1. Mo(N3)3 (Pm-3m): r2SCAN wavenumber of the lowest optical phonon at the Γ point -6 cm⁻¹, highest Γ-point phonon frequency without LO–TO splitting 2266 cm⁻¹
2. MoFeSi (Pnma): r2SCAN wavenumber of the lowest optical phonon at the Γ point 122 cm⁻¹, highest Γ-point phonon frequency without LO–TO splitting 438 cm⁻¹
3. NaCaAs (F-43m): HSE06 wavenumber of the lowest optical phonon at the Γ point 175 cm⁻¹, highest Γ-point phonon frequency without LO–TO splitting 194 cm⁻¹
4. KTiTe₂ (R3̄m): r2SCAN wavenumber of the lowest optical phonon at the Γ point 92 cm⁻¹, highest Γ-point phonon frequency without LO–TO splitting 238 cm⁻¹
5. VRuAs (P6̄2m): r2SCAN wavenumber of the lowest optical phonon at the Γ point 120 cm⁻¹, highest Γ-point phonon frequency without LO–TO splitting 306 cm⁻¹
6. NiPd (R3̄m): r2SCAN wavenumber of the lowest optical phonon at the Γ point 129 cm⁻¹, highest Γ-point phonon frequency without LO–TO splitting 235 cm⁻¹
7. Co₇H (R3̄m): r2SCAN wavenumber of the lowest optical phonon at the Γ point 70 cm⁻¹, highest Γ-point phonon frequency without LO–TO splitting 960 cm⁻¹
8. NiPd₅Hg₄ (P4/mmm): r2SCAN wavenumber of the lowest optical phonon at the Γ point 35 cm⁻¹, highest Γ-point phonon frequency without LO–TO splitting 204 cm⁻¹